{"formula": "tetragonal Zn3Cu2Rh", "sg": "P4/mmm, tetragonal", "xc": "r²SCAN", "formation energy per atom [eV/atom]": -0.23}